HSEsol gives the (110) surface of RuPt5 in P4/mmm (5.8 Å film) a WF of 5.7 eV. HSE06 gives a RaCd₂P₂(101) slab in I4/mmm (slab thickness = 12.2 Å) a nearest-neighbor distance averaged over all atoms of 2.771 angstrom, a z_max − z_min of the slab's atomic positions of 11.10 angstrom and a shortest nearest-neighbor distance of 2.515 angstrom. PBEsol predicts that a (10-10) surface slab of CoNiGe (around 11 Å in thickness, indices relative to the ordered structure's axes) (remark: doubtful) has a WF of 5.0 eV. LDA gives Co₃Pd₅Ni₂ in P3m1 a DOS within ~0.4 eV of E_F of 1.281 states/eV per atom, a spin polarisation near the Fermi level of -56.66 % and a max. atomic spin moment m_s of 1.925 μ_B. mTASK gives ZrTa2Fe3 in P4/mmm a magnetic moment per atom of 0.6 μ_B/atom. r2SCAN+rVV10 predicts that a L12 Fe₃Ga(311) slab (slab thickness = 4.3 Å) has a WF of 4.6 eV. HSE06 gives a BaCa₂Mg(110) slab in P4/mmm (slab thickness = 5.5 Å) a WF of 2.5 eV. r²SCAN gives a Pt₄CuGa(100) slab in C2/m (slab thickness = 11.0 Å) a DOS within ~0.2 eV of E_F of 0.644 states/eV per atom. PET-MAD-S 1.6 (machine-learned potential) predicts that Ga_In (site 4 of 4) in In₄Au₃SnBi in P3m1 (substitution level 1/16) has a substitutional energy of 0.3 eV. vdW-DF2 predicts that V_Tl[0] (site 1 of 2) in RbTlBr₃ in R-3 (40 atoms per supercell, pure elements as reference) (remark: doubtful: it includes the strain energy of another functional's geometry) has an E_form of 1.7 eV. TASK gives an isolated sheet of RhPoAt in C2/m (3-layer-thick film) a CBM depth below vacuum of 3.7 eV. PBEsol gives ordered ZnSe₀.₄Te₀.₆ in Imm2 a mean atomic volume of 26 Å³ per atom. r²SCAN gives Zn_Mo in A15 Mo₃Ir (substitution level 1/24) a unit-cell edge length a of 4.963 angstrom, a ⟨d⟩ from the doped site to its 14 NNs of 2.861 angstrom and a relative change in volume per atom of -0.220 %. PET-OMat-S (machine-learned potential) gives Nb substituting for W (next to 3 S and 3 Te) in Ta2W2S7Te in P3m1 (1 in 8) (remark: doubtful: it includes the strain energy of another functional's geometry) a substitutional energy of -1.0 eV. HSE06 gives Ti₃GaN₂ in P6₃/mmc a DOS within ~0.4 eV of E_F of 0.389 states/eV per atom. HSE06 predicts that the (010) surface of BaPd2SnSb in P21/m (7.0 Å film) has a WF of 3.6 eV. MS-PBEl predicts that a (100) surface slab of LaPdAuGe₂ (ca. 9 Å thick, in the ordered crystal's own setting, outermost Au sites occupied by Cd) has a calculated band gap of 0.0 eV. SCAN+rVV10 gives the (110) surface of MgHfPt2Sb2 in I-42d (8.9 Å film) a WF of 4.3 eV. r2SCAN+rVV10 gives a sheet of Hf2PtS3Se3 in Cm (2 layers) (remark: doubtful) an effective mass of electrons of 0.97 m_0. HSEsol gives Y substituting for Mn in AlB2-type MnB2 in P6/mmm (1 in 8) a DOS within ~0.4 eV of E_F of 0.136 states/eV per atom, a spin polarisation near the Fermi level of 7.36 %, a net spin magnetization integrated over the cell of 2.515 μ_B and a max. atomic spin moment m_s of 3.893 μ_B. MACE-MPA-0 (machine-learned potential) gives a Fe₅Co₂Pt₂Ni(110) slab in P4mm (slab thickness = 3.8 Å) a surface energy γ of 2.0 J/m². rVV10 gives an isolated sheet of MnAsSe₄ in C2/m (1 ML) a WF of 5.6 eV. PBEsol predicts that a Sc₄RhGa₃(110) slab in P4/mmm (slab thickness = 7.0 Å) has a DOS within ~0.2 eV of E_F of 0.984 states/eV per atom. r²SCAN gives a CaCuIn₂(010) slab in Cmcm (slab thickness = 5.3 Å) (remark: doubtful) a WF of 3.1 eV.